First-principles data

When Ta on Al's site in zinc-blende AlAs (space group F-43m) (charge +2, no free-carrier scattering, 1e20 defects/cm³) is calculated with r2SCAN + T-matrix and Boltzmann transport (remark: this method missed its lab check on dopants that give free carriers), the average phonon-defect scattering rate at 0.5 THz due to the mass difference only is 0.073 ns⁻¹, the average phonon-defect scattering rate at 1 THz due to the mass difference only is 1.8 ns⁻¹, the average phonon-defect scattering rate at 1.5 THz due to the mass difference only is 26 ns⁻¹, the average phonon-defect scattering rate at 2 THz due to the mass difference only is 200 ns⁻¹, the average phonon-defect scattering rate at 3 THz due to the mass difference only is 47 ns⁻¹ and the average phonon-defect scattering rate at 4 THz due to the mass difference only is 42 ns⁻¹.